{"compound": "GaAl2As3", "space_group": "I-4m2, tetragonal", "system": "at 3 GPa", "method": "B1WC", "calculated minimum vertical band gap [eV]": 2.209}
{"compound": "dialuminum triselenide (Al2Se3)", "space_group": "R-3, rhombohedral", "lab value": "Al2Se3 (wurtzite, P63mc): band gap 3.1 eV (298 K)", "method": "HSE", "calculated minimum vertical band gap [eV]": 2.081}
{"compound": "LiYS2", "space_group": "P4/mmm", "method": "HSE", "calculated minimum vertical band gap [eV]": 1.375}
{"compound": "Zr3PtSe8", "space_group": "P-3m1, trigonal", "method": "HISS", "calculated minimum vertical band gap [eV]": 1.700}
{"compound": "CsRbNa2Ti2O6", "space_group": "Amm2", "system": "+2.4% uniaxial strain along [100]", "method": "HSE", "calculated minimum vertical band gap [eV]": 5.334}
{"compound": "ordered ZnS0.25Te0.75", "space_group": "Pmm2, orthorhombic", "method": "r2SCAN+D3(BJ)-ATM", "calculated minimum vertical band gap [eV]": 1.462}
{"compound": "2H-SiC", "space_group": "P63mc", "system": "-0.75% biaxial strain in the (11-20) plane", "lab value": "unstrained SiC (3C, F-43m): smallest direct gap 6.0 eV (298 K)", "method": "DFT-LDA", "calculated minimum vertical band gap [eV]": 3.828}
{"compound": "cadmium pyrotantalate (Cd2Ta2O7)", "space_group": "Fd-3m, cubic", "method": "MS1", "calculated minimum vertical band gap [eV]": 2.888}